Simulation summary

Crystal  Space group  Method  Remark  Heat of formation [eV atom⁻¹]
Ca₂NiPd  No. 225  RPA@r2SCAN  -  -0.2
Rh₃Ru  No. 221  PET-OMat-S (machine-learned potential)  -  0.0
CsAuZnTeSe  No. 12  PBEsol  -  -0.6
Co₂SiGe₂  No. 164  HSE06  -  0.0
Nb₃Zn₂In  No. 123  LDA  doubtful: it includes the strain energy of another functional's geometry  0.0
Pb₄CdS₅  No. 79  HSE06  -  -0.6
KZnSH  R-3m  r2SCAN+D3(BJ)-ATM+SOC  -  -0.8
Ti₂Pt₂GeSn  No. 160  LDA  doubtful: it includes the strain energy of another functional's geometry  -0.9
Hg₂Zn₂TeS₃  No. 8  r2SCAN+D4  -  -0.5
PtPdCuSn  No. 119  vdW-DF2  -  -0.2
Sc₂Ti₃N₄  No. 164  optB88-vdW  -  -1.9
AgPbP  No. 160  r2SCAN  -  0.2